When Cs4Te3SeS2 (No. 2) is calculated with r2SCAN+rVV10, the compression modulus is 14 GPa.